{"compound": "the reaction cyclo[CCHCHCHCH]* + O* → cyclo[CCCHCHCH]* + OH* on Mo(110)", "method": "r²SCAN+rVV10//rev-vdW-DF2", "remark": "not checked against measurements", "reaction energy (each species adsorbed separately) [eV]": 0.56}
{"compound": "Si", "space_group": "Fd-3m", "system": "ordered alloy with Mg on 1 of 16 Si sites, neutral Si15Mg cell of symmetry F-43m, in tension along [111], other stresses relaxed", "method": "r2SCAN meta-GGA", "transverse strain (along [1-10], at 15% tensile strain) [%]": -3.0, "transverse strain (along [1-10], at 17.5% tensile strain) [%]": -3.3, "transverse strain (along [1-10], at 20% tensile strain) [%]": -3.4}
{"compound": "clean Ru(0001)", "system": "loss peak (mostly the antisymmetric deformation of CH3 bonded to N) in the infrared difference spectrum (after less before, reacting groups only, field normal to the surface, 20 cm-1 line width) of the step NMe2* + H* → HNMe2 (earlier: HNMe2 dissociates at a bond to H), 1.0 nm² cell", "method": "r²SCAN+rVV10", "remark": "not checked against measurements; the product may have lower forms", "infrared intensity lost (per cell, as that of one line of the same height) [km/mol]": 1.1}
{"compound": "substitutional W on Al sites at the (101)[010] symmetric tilt grain boundary of θ-phase CuAl₂", "system": "one solute atom per 0.92 nm²", "method": "DFT (PBEsol)", "remark": "not checked against measurements; a lower structure of the clean boundary exists", "Rice-Wang change in the work of separation per solute atom (negative if embrittling) (solute at its most stable site on either fracture surface) [eV]": 0.24}
{"compound": "the gas-phase ion-pair formation e⁻ + IrCp(cod) → IrCp⁻ + cod⁺ + e⁻", "system": "cod: 1,5-cyclooctadiene", "method": "B2GP-PLYP-D3(BJ)//ωB97X-D3(BJ)", "remark": "not checked against measurements", "thermochemical threshold energy at 0 K [eV]": 13.05}
{"compound": "cubic AlRh", "space_group": "#221", "system": "B trapped at a vacancy of Al, B next to 4 Rh and 1 Al", "method": "r2SCAN meta-GGA", "shortest B-Rh distance [Å]": 2.18, "shortest B-Al distance [Å]": 2.41, "distance of B from the nearest ideal Al site (a vacated one) [Å]": 0.64}
{"compound": "neutral Fe atom interacting with a neutral Ru atom in vacuum", "system": "lowest electronic state found, spin-unrestricted", "method": "scalar-relativistic ωB97M-V", "remark": "unlike r2SCAN's", "net number of unpaired spins (1.5 Å apart)": 0.00, "net number of unpaired spins (1.6 Å apart)": 2}
{"compound": "neutral F atom interacting with a neutral Ru atom in vacuum", "system": "lowest electronic state found, relative to the separate atoms", "method": "scalar-relativistic r²SCAN", "remark": "not checked against measurements", "interaction energy (0.5 Å apart) [eV]": 790.5, "interaction energy (0.6 Å apart) [eV]": 426.1, "interaction energy (0.7 Å apart) [eV]": 233.7, "interaction energy (0.8 Å apart) [eV]": 133.4, "interaction energy (0.9 Å apart) [eV]": 78.96, "interaction energy (1 Å apart) [eV]": 47.13}
{"compound": "hexagonal GaNi₂", "space_group": "#194", "system": "r2SCAN structure", "method": "r²SCAN + Boltzmann transport with a constant relaxation time", "remark": "this method missed its lab check on Hall coefficients for a constant mean free path; the lattice has imaginary phonons at 295 K in one or more functionals; a component's sign depends on the scattering that is assumed; so anisotropic that a polycrystal's value can lie far from the mean", "ordinary weak-field Hall coefficient at 295 K (negative if electron-like) (field along a) [×10⁻¹⁰ m³/C]": -0.450, "ordinary weak-field Hall coefficient at 295 K (negative if electron-like) (field along c) [×10⁻¹⁰ m³/C]": 1.81, "ordinary weak-field Hall coefficient at 295 K (negative if electron-like) (averaged over directions) [×10⁻¹⁰ m³/C]": 0.302}
{"compound": "gas-phase dissociative ionization e⁻ + Rh(CO)(CNMe) → Rh(CNMe) + CO⁺ + 2 e⁻", "system": "CNMe: methyl isocyanide", "method": "r²SCAN-D4//ωB97X-D3(BJ)", "remark": "not checked against measurements", "thermochemical threshold energy at 0 K [eV]": 15.90}
{"compound": "gas-phase dissociative ionization e⁻ + AlMe2(SiCl3) → AlMe(SiCl3) + CH3⁺ + 2 e⁻", "method": "ωB97M-V//ωB97X-D3(BJ)", "remark": "not checked against measurements", "thermochemical threshold energy at 0 K [eV]": 13.29}
{"compound": "nitrogen substituting for oxygen in amorphous indium gallium zinc oxide (In:Ga:Zn = 3:1:1)", "system": "at an O site originally bonded to In at 2.06 Å, In at 2.06 Å, In at 2.17 Å, Fermi level at the conduction band minimum, against ½N2 and ½O2", "method": "DD-PBE0", "remark": "a learned potential made the glass; not checked against measurements, and a related check on crystals missed; one site in one model", "formation energy (charge +1) [eV]": 5.19, "formation energy (charge -1) [eV]": 3.47}
{"compound": "Si0.5Ge0.5(100)-(2×1), with one Cl on each dimer atom", "system": "etch step (*Si)GeCl3 + *Si-Cl → *Si-*Si + GeCl4(g), where the two that stay were already bonded before the step (GeCl4 leaving, with a neighbour's Cl; once the site has reacted with 2 Cl2), at a site where one Ge atom starts bonded to Cl at 2.17, Cl at 2.17, Cl at 2.17, Si at 2.52 Å, 1.22 nm² cell", "method": "transition-state theory on rev-vdW-DF2//r²SCAN+rVV10", "remark": "r2SCAN+rVV10 missed its lab check on barriers; a lower path may exist; includes the strain of a crowded layer; one random arrangement of the alloy", "log10 of the rate constant of crossing the barrier in s⁻¹ (25 °C)": 10.4}
{"compound": "wurtzite OZn", "space_group": "#186", "system": "antimony incorporated on the zinc sublattice, charge +2, spin 1/2, about C3v symmetry, nucleus: O with 1 Sb at 1.99 Å and 3 Zn at 2.08 to 2.10 Å, 1.99 Å from the atom with the most spin, mean of 3 alike", "method": "PBEsol on HSE06 geometries", "remark": "this charge is never the stable one", "isotropic ¹⁷O hyperfine coupling a [MHz]": -93.9, "axial ¹⁷O hyperfine coupling b (A∥ = a + 2b) [MHz]": -19.6, "quadrupole coupling eQVzz/h of ¹⁷O [MHz]": -3.68, "net spin on the atom (in its Voronoi cell) [electrons]": 0.125}
{"compound": "gas-phase reaction RuO4 + SiF(OSiH3)3 → RuO3(OSi(OSiH3)3)F", "system": "second reactant: a molecular model of a fluoride; surface modeled: silica", "method": "PBE0-D3(BJ)//ωB97X-D3(BJ)", "remark": "not checked against measurements; a species has a lower, rearranged form", "reaction enthalpy at 298 K [kJ/mol]": 142.4}
{"compound": "the product complex of the gas-phase reaction WCl5 + Si(NH2)3 → WCl4 + SiCl(NH2)3", "system": "triplet; second reactant: a molecular model of a K centre, which is a threefold Si with an unpaired electron; surface modeled: silicon nitride", "method": "ωB97X-D3(BJ)", "entropy at 298 K and 1 bar relative to the separated reactants [J/(mol K)]": -180.2, "W-N distance (additional bond between the two reactants) [Å]": 2.27, "W-N Mayer bond order (additional bond between the two reactants)": 0.45, "total Hirshfeld charge on the first reactant's atoms [e]": -0.35, "net spin population on the first reactant's atoms": 1.94}